{"formula": "gas-phase reaction AsH2(NMe2) → AsH + HNMe2", "xc": "PBE0-D3(BJ)", "remark": "not checked against measurements; the products need a change of spin", "enthalpy of activation at 298 K (one step) [kJ mol⁻¹]": 167.2, "activation entropy ΔS‡ at T = 298 K and p = 1 bar for a single step [J/(mol K)]": -3}
{"formula": "gas-phase reaction Sb(OEt)3 + HF → SbF(OEt)2 + EtOH", "xc": "PBE0-D3(BJ)", "remark": "not checked against measurements; the reactants first form a complex; the barrier from the reactants' complex may be much higher", "one-step activation enthalpy at 298 K relative to the separated reactants [kJ mol⁻¹]": -19.6, "single-step activation entropy from isolated reactants at T = 298 K, p = 1 bar [J/(mol K)]": -156}
{"formula": "the gas-phase reaction Ru(EtCp)(dmpd) + HF → Ru(dmpd)F + EtCpH", "case": "dmpd: 2,4-dimethylpentadienyl", "xc": "r2SCAN-D4//PBE0-D3(BJ)", "remark": "not checked against measurements; the saddle lies below the separated products; the barrier from the reactants' complex may be much higher", "one-step activation enthalpy at 298 K relative to the separated reactants [kJ mol⁻¹]": 98.7}
{"formula": "gas-phase formation of SiBr3N(CH3)2 and SiH3Br from SiBr4 and SiH3N(CH3)2 via ligand exchange", "xc": "PBE0-D3(BJ)//ωB97X-D3(BJ)", "remark": "not checked against measurements; part of the path wasn't followed, so the barrier may be higher", "ΔH‡(298 K) relative to separated reactants on the singlet surface [kJ mol⁻¹]": 65.0}
{"formula": "the gas-phase reaction Y(NEtMe)3 → YH(NEtMe)2 + MeN=CHMe", "xc": "CCSD(T)//PBE0-D3(BJ)", "remark": "not checked against measurements; the saddle lies below the separated products", "enthalpy of activation at 298 K (one step) [kJ mol⁻¹]": 85.5}
{"formula": "the gas-phase ligand exchange SiH2Cl2 + Al(CH3)3 → SiH2ClCH3 + Al(CH3)2Cl", "xc": "ωB97M-V//ωB97X-D3(BJ)", "remark": "not checked against measurements", "ΔH‡(298 K) relative to separated reactants on the singlet surface [kJ mol⁻¹]": 56.6}
{"formula": "gas-phase reaction AlH(CH3)F → Al(CH2)F + H2", "xc": "ωB97M(2)//PBE0-D3(BJ)", "remark": "the same calculation in ωB97M-V missed its lab check on main-group barriers", "activation enthalpy at 298 K (one step) [kJ mol⁻¹]": 320.5}
{"formula": "gas-phase formation of RhH(CH2CHCH2)2 and CH2CHCH2SiH2SiH3 from Rh(CH2CHCH2)3 and Si2H6 via ligand exchange", "xc": "ωB97M-V//ωB97X-D3(BJ)", "remark": "not checked against measurements; part of the path wasn't followed, so the barrier may be higher", "ΔH‡(298 K) relative to separated reactants on the singlet surface [kJ mol⁻¹]": 97.4}
{"formula": "gas-phase formation of MoO2(C2H5)I and Zn(C2H5)I from MoO2I2 and Zn(C2H5)2 via ligand exchange", "xc": "r2SCAN-D4//ωB97X-D3(BJ)", "remark": "not checked against measurements", "ΔH‡(298 K) relative to separated reactants on the singlet surface [kJ mol⁻¹]": -1.0}
{"formula": "gas-phase reaction SiCl3OCH(CH2N(CH3)2)(CH3) → CH3N(CH3)CH2CHCH2 + SiCl3OH", "xc": "ωB97M(2)//PBE0-D3(BJ)", "remark": "the same calculation in ωB97M-V missed its lab check on main-group barriers", "activation enthalpy at 298 K (one step) [kJ mol⁻¹]": 232.9}
{"formula": "gas-phase reaction InI3 + H2S → InI2(SH) + HI", "xc": "PBE0-D3(BJ)", "remark": "not checked against measurements; the saddle lies below the separated products; the barrier from the reactants' complex may be much higher", "one-step activation enthalpy at 298 K relative to the separated reactants [kJ mol⁻¹]": 23.7, "single-step activation entropy from isolated reactants at T = 298 K, p = 1 bar [J/(mol K)]": -140}
{"formula": "gas-phase reaction RuO4 + Si(OOH)(OSiH3)3 → RuO3(OOSi(OSiH3)3)(OH)", "case": "second reactant: a molecular model of a hydroperoxide; surface modeled: silica", "xc": "PW6B95-D3(BJ)//ωB97X-D3(BJ)", "remark": "not checked against measurements", "ΔH‡(298 K) relative to separated reactants on the singlet surface [kJ mol⁻¹]": 89.2}
{"formula": "gas-phase reaction Al(CH3CH(CH2)CH3)F2 → Al(CH3)F2 + CH3CHCH2", "xc": "PBE0-D3(BJ)", "remark": "the same calculation in ωB97M-V missed its lab check on main-group barriers", "activation enthalpy at 298 K (one step) [kJ mol⁻¹]": 148.4, "one-step entropy of activation (298 K, 1 bar) [J/(mol K)]": -5}
{"formula": "the gas-phase reaction Bi(NMe2)3 → BiH(NMe2)2 + MeN=CH2", "xc": "ωB97M(2)//PBE0-D3(BJ)", "remark": "not checked against measurements", "enthalpy of activation at 298 K (one step) [kJ mol⁻¹]": 211.8}
{"formula": "the gas-phase reaction MoO2Br2 + HOSiH2OSiH2OH → MoO2(OSiH2OSiH2OH)Br + HBr", "case": "second reactant: a molecular model of a pair of neighbouring silanols; surface modeled: silica", "xc": "ωB97M-V//ωB97X-D3(BJ)", "remark": "not checked against measurements; a proton relay through the neighboring OH wasn't searched, and can be far lower; another of the model's groups binds in the highest saddle, which may lie too low", "ΔH‡(298 K) relative to separated reactants on the singlet surface [kJ mol⁻¹]": -1.2}
{"formula": "gas-phase reaction SiMe3(OEt) → SiHMe3 + MeCHO", "xc": "r2SCAN-D4//PBE0-D3(BJ)", "remark": "not checked against measurements", "enthalpy of activation at 298 K (one step) [kJ mol⁻¹]": 281.8}